Computed values

With HSE06+D3(BJ), we obtain for ReWS4 (P-1, no. 2) a theoretical VBM–CBM gap of 0.44 eV.
With r2SCAN, we obtain for a neutral Sc vacancy (VSc) in Ru3Sc3Ge2Si (P-62m, no. 189) (vs. pure elements, 27 atoms/cell) an E_f of 3.97 eV.